Simulation summary

Compound & Case & Theory & Remark & Result \\
\hline
V(110)–HfO2(210) (polar orthorhombic hafnia structure) interface & - & r²SCAN+rVV10 & - & spacing 1.38 Å \\
Im-3m Nb(110) on Ibam SiSe2(010) & - & r²SCAN+rVV10 & this method failed a lab check: work of separation & work of separation 2.58 J/m² \\
4H-SiC–amorphous Ta0.6Y0.4O2.1 interface & - & dielectric-dependent PBE0 & a learned potential made the glass & calculated insulator gap 5.758 eV \\
SrSi on SiGe(001) & - & r²SCAN with HSE06 band edges & - & electron barrier 0.68 eV; hole barrier 0.35 eV \\
VSi2 on Si(110), with segregated In & - & r²SCAN & - & interface energy 1.68 J/m² \\
HfB2 on AlGaAs2(001) & - & r²SCAN & - & interface energy 1.62 J/m² \\
largely disordered AlNi on top of amorphous HfO2, with 2 O/nm² at the interface & - & r²SCAN & a learned potential made the glass & work function of the parted electrode 4.908 eV; unrelaxed work of separation 3.369 J/m² \\
Fm-3m ZrB12(100) on Fm-3m SrO(100) & - & r²SCAN+rVV10 & this method failed a lab check: work of separation & work of separation 2.16 J/m² \\
I4/m Hf5Te4(100)/R-3 ZnTiO3(10-14) stack & - & r²SCAN+rVV10 & this method failed a lab check: work of separation & work of separation 0.80 J/m² \\
YIr2 contact to AlN(0001) & - & r²SCAN & - & interface energy 1.67 J/m² \\
InGaAs2–amorphous Ti0.6Nb0.4O2.2 interface & - & r²SCAN & a learned potential made the glass; this method failed its lab check & insulator density 3.293 g/cm³; insulator's optical permittivity 4.030 \\
R-3c ScBO3(10-14)/P41212 SiO2(001) stack & - & r²SCAN+rVV10 & - & shortest distance across 1.69 Å \\
InP–Zn0.25Mg0.75Se heterointerface on a (110) InP substrate & - & HSE06+SOC & - & hole barrier from the first layer into the second 1.156 eV; calculated first layer's gap 1.384 eV; calculated second layer's gap 3.093 eV \\
I-42d AgGaTe2(110) grown on I-42d AgAlTe2(110) & - & r²SCAN+rVV10 with HSE06 band edges & not checked against measurements & valence offset (film less substrate) 0.28 eV; conduction offset (film less substrate) -0.62 eV \\
In substituting for Ga at the As-terminated ErAs(001)/GaAs(001) interface & 1.56×10¹⁴ per cm² & HSE06 & the Fermi level reaches a band edge; an idealized interface; the same calculation in r2SCAN failed its lab check on Si and Ge & electron barrier 1.34 eV; hole barrier 0.01 eV \\
TaPt3 on 6H-SiC(000-1) & - & r²SCAN with HSE06 band edges & this method failed its lab check & electron barrier 0.83 eV; hole barrier 2.08 eV \\